Formula & Symmetry & Case & Method & Remark & Result & observed \\
\hline
Al3 Hf3 Pd2 Rh1(10$\bar{1}$0) surface & P$\bar{6}$2m, hexagonal & film thickness 6.2 Å & DFT (r2SCAN) & - & surface energy 2.14 J m⁻² & - \\
Cr3PdN & Pm-3m & O substituting for N, 12.5% O & rMS-RPBEl & not the ground state; doubtful & density of electronic states g(E) within roughly 0.4 eV on either side of the Fermi level 1.192 states/eV per atom & - \\
Bi1 C2 Sn1 Y4(11$\bar{2}$0) surface & P$\bar{6}$m2, hexagonal & film thickness 5.4 Å & HISS & doubtful: it includes the strain energy of another functional's geometry & surface energy 1.33 J m⁻² & - \\
Mo1 S4 V1 & Cm, monoclinic & - & HSE06+D3(BJ) & - & density of electronic states g(E) within roughly 0.2 eV on either side of the Fermi level 0.299 states/eV per atom & - \\
Ga1 P1 Si2 & I$\bar{4}$2d, tetragonal & - & DFT (PBEsol) & - & E$_{form}$ -0.04 eV/atom & - \\
Fe2 Mn1 Si1 & Fm$\bar{3}$m, cubic & Sb$_{Mn}$ defect, site fraction 1/8 & DFT (PBEsol) & - & ΔE$_{sub}$ 1.96 eV & - \\
kesterite Cu$_{2}$ZnSnSe$_{4}$ & I$\bar{4}$, tetragonal & Lu$_{Sn}$ defect, site fraction 1/4 & DFT (PBEsol) & - & ΔE$_{sub}$ -2.26 eV & - \\
Ba2 Cu1 O8 P2 & - & (001)-cut slab, ~13 Å thick, outermost O replaced by S & DFT (r2SCAN) & - & ionisation energy 6.68 eV & - \\
La4Ir2Rh & C2/m & (001) surface, 12.6 Å film & hybrid DFT (HSE06) & - & theoretical bandgap energy 0.00 eV & - \\
MoI3 & Pmmn & Se substituting for I (site 2 of 4), 1 in 24 & r2SCAN+rVV10 & - & theoretical largest energy gap near the Fermi level 0.660 eV; theoretical gap between the highest occupied and lowest unoccupied levels 0.660 eV & - \\
δ-AuSn & - & Ga$_{Au}$ defect, 25% Ga substitution & SCAN & - & density of electronic states g(E) within roughly 0.4 eV on either side of the Fermi level 0.369 states/eV per atom & - \\
Sb2 Se5 Sn2 & P$\bar{3}$m1, trigonal & As$_{Sb}$ defect, site fraction 1/8 & r2SCAN+rVV10 & - & a-axis length 4.098 angstrom; c-axis length 16.62 angstrom; doped-site bond distance d$_{avg}$, averaged over the 6 nearest neighbours 2.830 angstrom; relative change in volume per atom -0.658 % & - \\
Ga1 O2 P1 S2 & P1, triclinic & Cu$_{i}^{×}$ defect, 36-atom supercell, elemental reference states & hybrid DFT (HSE06) & - & formation enthalpy 2.08 eV & - \\
Ge2 S1 Se5 Sn1 & Cm, monoclinic & - & r2SCAN+D3(BJ) & - & compression modulus 37 GPa & - \\
rhombohedral Po & - & C$_{i}^{×}$ defect, 32-atom supercell, elemental reference states & DFT (r2SCAN) & doubtful: it includes the strain energy of another functional's geometry & formation enthalpy 5.53 eV & - \\
Mo2VSe2Te4 & P3m1 & neutral Se vacancy (site 2 of 2), 36-atom cell & rVV10 & - & total spin magnetic moment of the cell 4.034 Bohr magnetons; maximum atom-resolved spin moment 1.055 Bohr magnetons & - \\
Bi1 Cu1 S2(11$\bar{2}$0) surface & R$\bar{3}$m, rhombohedral & film thickness 10.4 Å & HSEsol & - & theoretical bandgap energy 1.28 eV & bulk Bi1 Cu1 S2 (Pnma): band gap = 1.65 eV \\
hexagonal perovskite Ba$_{5}$Ta$_{4}$O$_{15}$ & - & Cd$_{Ta}$ defect (3-fold site), site fraction 1/4 & hybrid DFT (HSE06) & - & theoretical gap between the highest occupied and lowest unoccupied levels 2.088 eV; total spin magnetic moment of the cell 3 Bohr magnetons; maximum atom-resolved spin moment 0.852 Bohr magnetons & - \\
Ir2 Np1 Si2 & Cmme, orthorhombic & V$_{Si}^{×}$ defect (4-fold site), 30-site supercell & r2SCAN+SOC & not the ground state & density of electronic states g(E) within roughly 0.4 eV on either side of the Fermi level 0.646 states/eV per atom; total spin magnetic moment of the cell 20.52 Bohr magnetons; maximum atom-resolved spin moment 3.411 Bohr magnetons; maximum magnitude of the site-projected orbital moment 1.561 Bohr magnetons & - \\
B2 C1 S1(110) surface & I$\bar{4}$2d, tetragonal & film thickness 10.2 Å & MVS & - & theoretical smallest direct gap 1.633 eV & - \\
Al1 Fe6 Ge1 & P4/mmm, tetragonal & As$_{Ge}$ defect, site fraction 1/4 & DFT (r2SCAN) & - & a-axis length 3.650 angstrom; c-axis length 7.338 angstrom; doped-site bond distance d$_{avg}$, averaged over the 12 nearest neighbours 2.593 angstrom; relative change in volume per atom 0.572 % & - \\
C1 Ge3 Pb5 Sn1 & R3m, rhombohedral & - & rVV10 & - & E$_{form}$ 0.46 eV/atom & - \\
Cu1 Pt2 Zn1 & P4/mmm, tetragonal & Pd$_{Cu}$ defect, site fraction 1/8 & r2SCAN+D3(BJ)-ATM+SOC & - & ΔE$_{sub}$ 0.44 eV & - \\
Nb1 O4 V1(100) surface & Cmm2, orthorhombic & film thickness 6.6 Å & DFT (PBEsol) & - & average nearest-neighbor distance 1.874 angstrom; geometric slab thickness excluding atomic radii 6.041 angstrom; minimum interatomic distance 1.766 angstrom & - \\
Ca1 O3 Zr1 & R$\bar{3}$, rhombohedral & - & hybrid DFT (HSE06) & - & a-axis length 5.567 angstrom; c-axis length 15.24 angstrom; crystallographic density D$_{x}$ 4.367 g/cc; average nearest-neighbor distance 2.099 angstrom; minimum interatomic distance 2.044 angstrom & Ca1 O3 Zr1 (perovskite type, Pnma): density = 4.621 g/cm³ (X-ray cell volume) \\
Ge1 In1 Na1 & F$\bar{4}$3m, cubic & Hg$_{Na}$ defect, site fraction 1/8 & SevenNet-0 (machine-learned potential) & - & ΔE$_{sub}$ 0.69 eV & - \\
Nb1 Ta1 W2 & Pmmm, orthorhombic & V$_{Ta}^{×}$ defect, 32-atom supercell, elemental reference states & SOGGA & doubtful: it includes the strain energy of another functional's geometry & formation enthalpy 4.32 eV & - \\
Fe12 Pd3 Pt1 & Im$\bar{3}$m, cubic & - & DFT (r2SCAN) & - & density of electronic states g(E) within roughly 0.4 eV on either side of the Fermi level 0.877 states/eV per atom; spin polarization near the Fermi level -71.91 %; maximum atom-resolved spin moment 3.080 Bohr magnetons; orbital contribution to the magnetic moment of the most magnetic element 0.051 Bohr magnetons; ΔE$_{mix}$ vs. Pm$\bar{3}$m Fe$_{3}$Pt and Pm$\bar{3}$m Fe$_{3}$Pd -1.408 meV atom⁻¹ & - \\
Nb1 S6 V2 & Cm, monoclinic & - & DFT (PBEsol) & doubtful: it includes the strain energy of another functional's geometry & ΔE$_{mix}$ vs. R3m NbS$_{2}$ and R3m VS$_{2}$ 14.22 meV atom⁻¹ & - \\
Al6 Fe1 Mn1 Sc8 & I4/mmm, tetragonal & - & DFT (PBEsol) & - & net magnetic moment μ 0.04 μ_B/atom & - \\
Mo2 Ti1 & - & (110)-cut slab, thickness ≈ 11 Å & DFT (r2SCAN) & - & density of electronic states g(E) within roughly 0.2 eV on either side of the Fermi level 0.860 states/eV per atom & - \\
Cl6 Cs1 Mn1 V1(11$\bar{2}$0) surface & P312, trigonal & film thickness 12.6 Å & WC & - & net magnetic moment μ 0.78 μ_B/atom & - \\